{"compound": "amorphous SiO2 with 4.1 OH per nm²", "system": "reaction O-H* + RuCp2 → O-Ru(C5H5)* + CpH (RuCp2 = bis(cyclopentadienyl)ruthenium) at a full inhibitor layer of trimethoxy(propyl)silane (bound by Si(nPr)(OMe)3 + H* → SiC5H13O2* + CH4O; 2.8 per nm²), 1.45 nm² cell, gas at 10 Pa", "method": "transition-state theory on r2SCAN+rVV10", "remark": "not checked against measurements; from a constrained structure, not a true saddle; one patch of a glass that a learned potential made; the slab has a lower form; with estimated vibrations", "log10 of the prefactor of the reaction from the adsorbed state in s⁻¹ (250 °C)": 11.6, "log10 of the rate constant of the reaction from the adsorbed state in s⁻¹ (250 °C)": -41.2}
{"compound": "TiN(100) (clean surface)", "system": "reaction phenol → C6H5O* + H* (by C-H scission, with the H going to the surface's N), 10 Pa gas pressure, 1.16 nm² cell", "method": "transition-state theory on r2SCAN+rVV10", "remark": "this method missed its lab check on sticking probabilities; with estimated vibrations", "log10 of the prefactor of the reaction from the adsorbed state in s⁻¹ (250 °C)": 12.6, "log10 of the rate constant of the reaction from the adsorbed state in s⁻¹ (250 °C)": 0.9}
{"compound": "clean ruthenium (0001) surface", "system": "reaction Ru(tmm)(CO)3 → Ru(tmm)(CO)3* (between the inhibitors; Ru(tmm)(CO)3 = tricarbonyl(trimethylenemethane)ruthenium) at a full inhibitor layer of trimethylamine (bound by NMe3 → C3H8N* + ½ H2; 3.2 per nm²), less one molecule per cell,, 10 Pa gas pressure, 1.57 nm² cell", "method": "transition-state theory on r2SCAN+rVV10", "remark": "not checked against measurements; from a constrained structure, not a true saddle; the top may be a constrained point on the way into the layer; with estimated vibrations", "log10 of the prefactor of the reaction from the adsorbed state in s⁻¹ (250 °C)": 12.8, "log10 of the rate constant of the reaction from the adsorbed state in s⁻¹ (250 °C)": 9.8}
{"compound": "amorphous Al₂O₃ with 7.2 OH/nm²", "system": "reaction Hf(NEtMe)4 → Hf(NEtMe)3* + NEtMe* (Hf(NEtMe)4 = tetrakis(ethylmethylamido)hafnium), 10 Pa gas pressure, 2.22 nm² cell", "method": "transition-state theory on r2SCAN+rVV10", "remark": "this method missed its lab check on sticking probabilities; includes a surface proton's move; one patch of a glass that a learned potential made; the slab has a lower form; with estimated vibrations", "log10 of the prefactor of the reaction from the adsorbed state in s⁻¹ (250 °C)": 13.8, "log10 of the rate constant of the reaction from the adsorbed state in s⁻¹ (250 °C)": 3.6}